DFT results

Co on Si's site in 4H-SiC in P63mc (on the hexagonal site of Si, net spin 1 μB at charge 0 and 2 μB at charge -1, in a metastable form at charge -1) was studied in HISS + one-dimensional multiphonon theory with HSE06 coupling (remark: from an extrapolated curve; other routes probably dominate; such values missed their lab check badly, and real capture can be far faster), where its direct nonradiative multiphonon hole capture cross section at room temperature, initial charge state -1 equals 2.2e-18 cm². A C interstitial defect in beta-Ga2O3 in No. 12 (M_tot = 1 μ_B at q = +3, M_tot = 0 μ_B at q = +2, metastable state at q = +2) was studied in HSE06 + one-dimensional multiphonon theory (remark: one charge is never the lowest (negative U); a lower electronic state was found; one vibration describes it poorly; near or past the s-wave limit, so it only shows fast capture; such values missed their lab check badly, and real capture can be far faster), where its direct MPE electron capture cross section at room temperature (initial charge +3) equals 1.1e-11 cm², its direct MPE electron capture cross section at 150 K (initial charge +3) equals 2.3e-11 cm², its direct MPE electron capture cross section at 450 K (initial charge +3) equals 6.3e-12 cm², its electron trapping coefficient at room temperature via direct multiphonon emission, trap charge state +3 prior to capture equals 0.00024 cm³/s and its apparent activation energy for thermally activated electron capture, from σ_n(T) near 300 K, capture at charge +3 equals -0.03 eV. Within HSE06 + one-dimensional multiphonon theory, a Se atom occupying an O lattice site in InGaZnO4 in No. 10 (ordered-cation cell, O site, neighbours 1 Ga + 3 In, d_avg = 2.15 Å, M = 1 μB (q = +3), M = 0 μB (q = +2), metastable at q = +2) (remark: it has rearranged away from the named sites; one charge is never the lowest (negative U); an unsure charge correction; one vibration describes it poorly; the repulsion is overstated; depends on where the coupling is taken; such values missed their lab check badly, and real capture can be far faster) is found to have a direct nonradiative multiphonon hole capture cross section at room temperature, initial charge state +2 of 5.3e-24 cm², a direct nonradiative multiphonon hole capture cross section at T = 450 K, initial charge state +2 of 6.4e-23 cm², a hole capture coefficient C_p at room temperature by direct multiphonon capture, initial charge state +2 of 4.3e-17 cm³/s and a local Arrhenius activation energy of the cross-section for capturing a hole at charge +2, near 300 K of 0.17 eV. A defect pair of a H interstitial defect and a P atom occupying a Si lattice site in beta-Si3N4 (N↑ − N↓ equivalent to 0 μB at q = 0 and 1 μB at q = -1) was studied in r2SCAN + one-dimensional multiphonon theory with HSE06 coupling (remark: it has rearranged away from the named sites; one charge is never the lowest (negative U); from an extrapolated curve; such values missed their lab check badly, and real capture can be far faster), where its direct MPE electron capture cross section at room temperature (initial charge 0) equals 1.3e-15 cm². Within r2SCAN + one-dimensional multiphonon theory with HSE06 coupling, a P atom occupying a Si lattice site in α-quartz SiO2 in No. 154 (M_tot = 1 μ_B at q = 0, M_tot = 0 μ_B at q = -1, metastable state at q = 0) (remark: one charge is never the lowest (negative U); one vibration describes it poorly; other routes probably dominate; depends on where the coupling is taken; such values missed their lab check badly, and real capture can be far faster) is found to have a direct nonradiative multiphonon hole capture cross section at room temperature, initial charge state -1 of 6.1e-17 cm². Within HSE06 + one-dimensional multiphonon theory, an Ag interstitial defect in monoclinic HfO2 in No. 14 (N↑ − N↓ equivalent to 0 μB at q = +1 and 1 μB at q = 0) (remark: one charge is never the lowest (negative U); from an extrapolated curve; near or past the s-wave limit, so it only shows fast capture; such values missed their lab check badly, and real capture can be far faster) is found to have a direct MPE electron capture cross section at room temperature (initial charge +1) of 7.5e-13 cm², a direct MPE electron capture cross section at 150 K (initial charge +1) of 1.7e-12 cm², a direct MPE electron capture cross section at 450 K (initial charge +1) of 4.5e-13 cm², an electron trapping coefficient at room temperature via direct multiphonon emission, trap charge state +1 prior to capture of 7e-06 cm³/s and an apparent activation energy for thermally activated electron capture, from σ_n(T) near 300 K, capture at charge +1 of -0.03 eV. Within r2SCAN + one-dimensional multiphonon theory with HSE06 coupling, Mn on a lattice site in diamond-cubic Ge in No. 227 (N↑ − N↓ equivalent to 3 μB at q = 0 and 4 μB at q = -1) (remark: may be a broken-symmetry spin state; depends on the cell's size; the carrier changes its orbital on the way; from an extrapolated curve; other routes probably dominate; such values missed their lab check badly, and real capture can be far faster) is found to have a direct MPE electron capture cross section at room temperature (initial charge 0) of 3.4e-23 cm². Within HISS + one-dimensional multiphonon theory with HSE06 coupling, a Mn atom occupying a Si lattice site in zinc blende SiGe (chemically ordered alloy, total spin moment of 2 μ_B in the +1 charge state and 3 μ_B in the 0 charge state) (remark: may be a broken-symmetry spin state; from an extrapolated curve; such values missed their lab check badly, and real capture can be far faster) is found to have a direct nonradiative multiphonon hole capture cross section at room temperature, initial charge state 0 of 2.5e-15 cm². Cu on Si's site in diamond cubic Si in Fd-3m (net spin 0 μB at charge -1 and 1 μB at charge -2) was studied in HISS + one-dimensional multiphonon theory with HSE06 coupling (remark: the spin is unsure; a lower electronic state was found; the carrier changes its orbital on the way; such values missed their lab check badly, and real capture can be far faster), where its direct MPE electron capture cross section at room temperature (initial charge -1) equals 9.6e-18 cm². Within HSE06 + one-dimensional multiphonon theory, a Re atom occupying a Zr lattice site in m-ZrO2 (N↑ − N↓ equivalent to 3 μB at q = 0 and 2 μB at q = -1) (remark: near or past the s-wave limit, so it only shows fast capture; such values missed their lab check badly, and real capture can be far faster) is found to have a direct MPE electron capture cross section at room temperature (initial charge 0) of 3e-14 cm², a direct MPE electron capture cross section at 150 K (initial charge 0) of 4.5e-14 cm², a direct MPE electron capture cross section at 450 K (initial charge 0) of 2.2e-14 cm², an electron trapping coefficient at room temperature via direct multiphonon emission, trap charge state 0 prior to capture of 2e-07 cm³/s and an apparent activation energy for thermally activated electron capture, from σ_n(T) near 300 K, capture at charge 0 of -0.02 eV. Interstitial Rh in wurtzite GaN in P63mc (net spin 1 μB at charge +2 and 2 μB at charge +1) was studied in DD-r2SCAN + one-dimensional multiphonon theory with HSE06 coupling (remark: from an extrapolated curve; such values missed their lab check badly, and real capture can be far faster), where its direct nonradiative multiphonon hole capture cross section at room temperature, initial charge state +1 equals 1.2e-19 cm². Within r2SCAN + one-dimensional multiphonon theory with HSE06 coupling, a Ru atom occupying an Al lattice site in α-Al2O3 in No. 167 (N↑ − N↓ equivalent to 1 μB at q = -4 and 0 μB at q = -5) (remark: one charge is never the lowest (negative U); an unsure charge correction; the repulsion is overstated; such values missed their lab check badly, and real capture can be far faster) is found to have a direct MPE electron capture cross section at room temperature (initial charge -4) of 1.5e-23 cm².